{"formula": "isolated slab with 6 metal-atom layers built from bulk ferroelectric Pca21 ZrO2 in the (001) orientation", "case": "polar axis c, with 2 × (O added as a peroxide) on each face per 27 Å² cell, faces named by its polarization as cut", "xc": "one-shot HSE06 on r2SCAN+rVV10 orbitals and geometries", "remark": "not checked against measurements", "energy of the crystal that it was cut from relative to the bulk monoclinic (P21/c) phase [meV per cation]": 62.4}
{"formula": "isolated slab with 5 metal-atom layers built from bulk ferroelectric Pca21 HfO2 in the (111) orientation", "case": "c-axis polarization, 4 HF added to each side of the slab, in-plane cell area 45 Å²", "xc": "LDA on r2SCAN+rVV10 geometries", "remark": "not checked against measurements", "energy of the crystal that it was cut from relative to the bulk monoclinic (P21/c) phase [meV per cation]": 48.6}
{"formula": "free-standing (110) slab of tetragonal (P42/nmc) Hf0.5Zr0.5O2 with 6 cation layers", "case": "indices based on a 3.6 × 3.6 × 5.2 Å unit cell, alternating Hf/Zr layers, 2 extra O (peroxo) per 26 Å² on each side", "xc": "r2SCAN on r2SCAN+rVV10 geometries", "remark": "not checked against measurements", "energy of the crystal that it was cut from relative to the bulk monoclinic (P21/c) phase [meV per cation]": 114.1}